DFT results

Pd2 Sc1 Sn1, thin film exposing the (10-10) face, ~12 Å thick, indexed on the ordered crystal's axes | v2-sregTM | density of states within about 0.2 eV of the Fermi energy: 0.522 states/eV per atom
1T-titanium ditelluride (P-3m1, no. 164) | DFT (LDA) | density of states within about 0.2 eV of the Fermi energy: 0.514 states/eV per atom | mean carrier speed at the Fermi energy: 3.981 10⁵ m/s
Ru3 W1(100) slab (I4/mmm, no. 139), 5.7 Å thick film | AM05 | density of states within about 0.2 eV of the Fermi energy: 1.197 states/eV per atom
Al3 Ge2 Sc2, thin film exposing the (100) face, ~10 Å thick, indexed on the ordered crystal's axes | DFT-r2SCAN | density of states within about 0.2 eV of the Fermi energy: 0.532 states/eV per atom
Cr4 N1(010) slab (Fdd2, no. 43), 4.6 Å thick film | DFT (LDA) (remark: doubtful) | density of states within about 0.2 eV of the Fermi energy: 0.766 states/eV per atom | spin polarization near E$_F$: 5.99 % | largest on-site spin moment: 1.190 Bohr magnetons
Al1 Pt1 Sc1(001) slab (Pnma, no. 62), 11.3 Å thick film | HSE12s+SOC | density of states within about 0.2 eV of the Fermi energy: 0.481 states/eV per atom
Sc2Zr2Ag (I4/mmm), (110) surface, 6.7 Å film | DFT-HSE06 | density of states within about 0.2 eV of the Fermi energy: 0.771 states/eV per atom
In3B2PAs4 (Imm2), (100) surface, 7.6 Å film | r2SCAN+SOC | density of states within about 0.2 eV of the Fermi energy: 0.099 states/eV per atom
Co4 In5 Ni1(110) slab (P4/mmm, no. 123), 8.7 Å thick film | DFT-PBEsol | density of states within about 0.2 eV of the Fermi energy: 0.907 states/eV per atom | spin polarization near E$_F$: -24.50 %
Au2Ag3, (100) film, about 10 Å thick, with Cd for the outermost Ag | DFT-PBEsol (remark: doubtful) | density of states within about 0.2 eV of the Fermi energy: 0.310 states/eV per atom
Pt2AuGa2 (P4/mbm), (100) surface, 11.1 Å film | DFT-HSE06 | density of states within about 0.2 eV of the Fermi energy: 0.251 states/eV per atom
Mo8 Nb1 (I4/mmm, no. 139) | DFT-r2SCAN | density of states within about 0.2 eV of the Fermi energy: 0.501 states/eV per atom
Ag3 Pd1(10-10) slab (P6$_3$/mmc, no. 194), 9.8 Å thick film | DFT-HSE06 (remark: doubtful) | density of states within about 0.2 eV of the Fermi energy: 0.276 states/eV per atom
Ag3 Al3 Co2(010) slab (Cm, no. 8), 7.2 Å thick film | DFT-r2SCAN | density of states within about 0.2 eV of the Fermi energy: 0.383 states/eV per atom | spin polarization near E$_F$: -19.81 % | largest on-site spin moment: 2.027 Bohr magnetons
Bi2 Ca1 In2 Sn1(110) slab (Pmc2$_1$, no. 26), 8.6 Å thick film | DFT (LDA) (remark: doubtful) | density of states within about 0.2 eV of the Fermi energy: 0.196 states/eV per atom
Rh1 Ru1 Ti1 Zn1, thin film exposing the (110) face, around 8 Å in thickness | DFT-r2SCAN | density of states within about 0.2 eV of the Fermi energy: 0.565 states/eV per atom
ScCoBN (P4/nmm), (100) surface, 6.6 Å film | DFT-PBEsol | density of states within about 0.2 eV of the Fermi energy: 0.572 states/eV per atom
Ge2 Ni1 Pd1(010) slab (P2$_1$/m, no. 11), 5.3 Å thick film | DFT-PBEsol | density of states within about 0.2 eV of the Fermi energy: 0.441 states/eV per atom
Al1 Au1 Sc1 Zn1 (F-43m, no. 216) | DFT-PBEsol | density of states within about 0.2 eV of the Fermi energy: 0.295 states/eV per atom | mean carrier speed at the Fermi energy: 8.070 10⁵ m/s | Hill shear modulus: 35.28 GPa | polycrystalline Young's modulus (Hill): 95.86 GPa | C$_{11}$: 134.8 GPa | C$_{12}$: 102.2 GPa
Y2RhZn6 (P-3m1), (11-20) surface, 8.4 Å film | DFT-HSE06 | density of states within about 0.2 eV of the Fermi energy: 0.480 states/eV per atom
Co2PtNi2 (C2/m), (001) surface, 12.1 Å film | DFT-PBEsol | density of states within about 0.2 eV of the Fermi energy: 1.283 states/eV per atom | spin polarization near E$_F$: -72.68 % | largest on-site spin moment: 2.028 Bohr magnetons
Ba1 La3, thin film exposing the (11-20) face, around 11 Å in thickness | DFT-r2SCAN | density of states within about 0.2 eV of the Fermi energy: 1.593 states/eV per atom
Ag1 Au2 Nb1(110) slab (P4/mmm, no. 123), 6.1 Å thick film | rMS-RPBEl | density of states within about 0.2 eV of the Fermi energy: 0.637 states/eV per atom
Ru4Ir (R-3m), (10-11) surface, 6.9 Å film | DFT-PBEsol | density of states within about 0.2 eV of the Fermi energy: 1.325 states/eV per atom